[HSE06 on r²SCAN geometries] amorphous InZnO_x (In/Zn = 1/5), Zn atom (neighbours O at 1.88 and 1.89 Å; nearest metal Zn at 2.48 Å; 2.3 Å from the defect) with the most spin in its sphere at an O vacancy (charge +1; the missing O was bonded to 1 In and 3 Zn; nearest metals Zn at 1.7 Å, Zn at 2.3 Å, Zn at 2.4 Å, In at 2.6 Å and Zn at 3.3 Å) (remark: not checked against measurements; a learned potential made the glass; the isotropic part lacks core polarization; this form is never the stable one in HSE06): isotropic ⁶⁷Zn hyperfine coupling = 352 MHz, principal ⁶⁷Zn hyperfine value (smallest in size) = 340 MHz, principal ⁶⁷Zn hyperfine value (middle in size) = 343 MHz, principal ⁶⁷Zn hyperfine value (largest in size) = 371 MHz
[PBEsol] theta-CuAl2 in I4/mcm, Li on Al's site (remark: not checked against measurements): change in formation energy at a hydrostatic volume change of -1.5% = -9 meV, change in formation energy at a hydrostatic volume change of +1.5% = 5 meV, change in formation energy at -2% biaxial strain in the (001) plane = 14 meV, change in formation energy at +2% biaxial strain in the (001) plane = -62 meV, change in formation energy at -1% strain under uniaxial stress along [100] = 3 meV, change in formation energy at +1% strain under uniaxial stress along [100] = -9 meV
[r²SCAN with a full core hole] amorphous InZnO_x (In/Zn = 1/3), O atom (neighbours Zn at 1.92 Å (which has 3 O), Zn at 2.05 Å (4 O), Zn at 2.06 Å (4 O), In at 2.18 Å (5 O); 2.78 Å from the defect) at an O vacancy (charge +2; the missing O was bonded to 4 Zn; nearest metals Zn at 2.4 Å, Zn at 2.5 Å, Zn at 2.5 Å, Zn at 2.6 Å and Zn at 2.8 Å) (remark: such values missed their lab check; a learned potential made the glass): shift of the onset of the O K-edge absorption (relative to the same atom without the defect) = 0.15 eV, shift of the centroid of the O K-edge absorption (relative to the same atom without the defect) = -0.12 eV
[rev-vdW-DF2] low quartz (silica): highest phonon frequency, without LO-TO splitting = 1191 cm-1, zero-point energy = 0.102 eV/atom, vibrational entropy at 298 K per mole of formula units = 42.7 J/(mol K)
[rev-vdW-DF2] Mo(PF3)5 adsorbed on Si-terminated Mo3Si(110) (remark: this method missed its lab check; a ligand is bound by another atom than usual): formation energy (against Mo(s), HF(g), PH3(g) and H2(g)) = -10.14 eV
[PBEsol on rescaled r²SCAN geometries] V₂N (divanadium nitride) in P-31m, H diffusing interstitially (remark: not checked against measurements; reaching this path from the most stable site may cost more): migration barrier for diffusion within the (001) plane (without zero-point energy) = 0.73 eV, migration barrier for diffusion within the (001) plane (with zero-point energy from r2SCAN) = 0.78 eV
[HSE06 on r²SCAN geometries] GaAs (F-43m) at a substitutional Sn doping level of 6.9×10²⁰ cm⁻³ (Ga-site dopant fraction x = 3.12%), periodically repeated neutral dopants, lattice constants fixed at the undoped r2SCAN values, no SOC (remark: this method missed its lab check): computed change in the band gap (undoped host with as many electrons in jellium) = -0.016 eV
[r²SCAN+rVV10//rev-vdW-DF2] surface reaction SiClI₂* → SiClI* + I* on the Ni-terminated δ-Ni₂Si(100) surface (axes b < a < c) (remark: not checked against measurements; a bond is so stretched that an adsorbate may be little more than its pieces; an adsorbate has partly split): reaction energy (each species adsorbed separately) = -0.77 eV
[transition-state theory on HSE06-D3(BJ)//r²SCAN+rVV10] hydroxylated ZrO₂(-111) in the monoclinic phase, with 4.5 bridging OH/nm², reaction [C6H5N]H* + MoO2Cl2 → [C6H5N]MoO2Cl* + HCl at a full inhibitor layer of aniline (bound by aniline + OH* → C6H6N* + H2O; 2.3 per nm²), less one molecule per cell,, cell footprint 1.33 nm², gas pressure set to 10 Pa (remark: not checked against measurements; an upper limit; with estimated vibrations): log10 of the net rate per site in s⁻¹, ignoring competing reactions (250 °C) = 4.2, log10 of the net rate per site in s⁻¹, ignoring competing reactions (400 °C) = 4.2, log10 of the net rate per site in s⁻¹, ignoring competing reactions (550 °C) = 4.1
[optB88-vdW//r²SCAN+rVV10] amorphous RuO₂ film on Ru(0001) bearing 3.8 OH/nm² (model of the native oxide on Ru), reaction Ru(EtCp)2 → C14H17Ru* + H* (by C-H scission, on the surface's metal atoms; Ru(EtCp)2 = bis(ethylcyclopentadienyl)ruthenium) at a full inhibitor layer of (dimethylamino)trimethylsilane (bound by SiMe3(NMe2) + H* → SiC3H9* + C2H7N; 2.5 per nm²), less one molecule per cell,, A = 1.57 nm² per cell (remark: not checked against measurements; from a constrained structure, not a true saddle; its electronic state is in doubt; one patch of a glass that a learned potential made): transition-state energy (relative to the separated reactants) = -0.16 eV, activation barrier (from the adsorbed state) = 0.93 eV, shift of the transition-state energy by the inhibitor (inhibited less uninhibited surface, each at its best site) = -0.15 eV
[r²SCAN on r²SCAN+rVV10 geometries] a free-standing (001) film of 6 cation layers cut from polar orthorhombic (Pca21) Hf0.5Zr0.5O2, polar axis c, Hf and Zr in alternate planes, 1×2 cell, with 2 × (OH⁻ added on the positive face and H⁺ added on the negative face), doped with 1 Sr for Hf and 1 O vacancy per 53 Å² cell, dopants in the middle layers (remark: not checked against measurements; the doped film is only metastable): solution energy (taking up rock-salt SrO and giving off monoclinic HfO2) = -0.043 eV per Sr
[r²SCAN ΔSCF on r²SCAN+rVV10 geometries] clean amorphous InGaZnO₄ surface, surface O atom (bonded to Ga, Zn and In, and to Al of the adsorbate; 1.7 Å below the adsorbate-free surface's top heavy atom) beside intact adsorbed AlCl3, adsorbed at an areal density of 0.86/nm² (remark: its lab check passed, but had no case like this; one small patch, and a learned potential made the glass): core-level O 1s binding energy (from the vacuum level of the adsorbate-free surface, calibrated to one measured line) = 536.86 eV, core-level O 1s binding-energy shift (relative to the substrate's own line) = 0.82 eV, initial-state part of the O 1s shift (relative to the substrate's own line) = 0.60 eV, final-state (screening) part of the O 1s shift (relative to the substrate's own line) = 0.22 eV